Calculated properties

zinc oxide ZnO [P6_3mc, #186], wurtzite, equibiaxial tensile strain in the (10-10) plane, out-of-plane stress relaxed
functional: DFT (PBEsol)
in-plane Cauchy stress (σ_1 + σ_2)/2 under 12% biaxial strain: 20.3 GPa

gallium antimonide GaSb [F-43m, #216], under equibiaxial tensile strain in the (111) plane, relaxed along the normal
functional: r2SCAN meta-GGA
in-plane Cauchy stress (σ_1 + σ_2)/2 under 0.8% biaxial strain: 0.96 GPa
in-plane Cauchy stress (σ_1 + σ_2)/2 under 2% biaxial strain: 2.26 GPa
in-plane Cauchy stress (σ_1 + σ_2)/2 under 4% biaxial strain: 4.15 GPa
in-plane Cauchy stress (σ_1 + σ_2)/2 under 6% biaxial strain: 5.64 GPa
in-plane Cauchy stress (σ_1 + σ_2)/2 under 8% biaxial strain: 6.80 GPa
in-plane Cauchy stress (σ_1 + σ_2)/2 under 10% biaxial strain: 7.72 GPa

tungsten carbide WC [P-6m2, #187], WC prototype, isotropic in-plane tensile strain in (10-10), out-of-plane dimension relaxed
functional: r2SCAN meta-GGA
remark: past the first instability in r2SCAN
in-plane Cauchy stress (σ_1 + σ_2)/2 under 12% biaxial strain: 65.9 GPa
in-plane Cauchy stress (σ_1 + σ_2)/2 under 14% biaxial strain: 68.9 GPa
in-plane Cauchy stress (σ_1 + σ_2)/2 under 16% biaxial strain: 69.5 GPa
in-plane Cauchy stress (σ_1 + σ_2)/2 under 17% biaxial strain: 69.1 GPa
in-plane Cauchy stress (σ_1 + σ_2)/2 under 18% biaxial strain: 65.3 GPa

niobium nitride NbN [Fm-3m, #225], under equibiaxial tensile strain in the (111) plane, relaxed along the normal
functional: r2SCAN meta-GGA
remark: in r2SCAN the structure is unstable, or nearly so, even before it's strained
in-plane Cauchy stress (σ_1 + σ_2)/2 under 0.8% biaxial strain: 2.51 GPa
in-plane Cauchy stress (σ_1 + σ_2)/2 under 2% biaxial strain: 6.98 GPa
in-plane Cauchy stress (σ_1 + σ_2)/2 under 4% biaxial strain: 15.1 GPa
in-plane Cauchy stress (σ_1 + σ_2)/2 under 6% biaxial strain: 22.0 GPa
in-plane Cauchy stress (σ_1 + σ_2)/2 under 8% biaxial strain: 28.1 GPa
in-plane Cauchy stress (σ_1 + σ_2)/2 under 10% biaxial strain: 32.3 GPa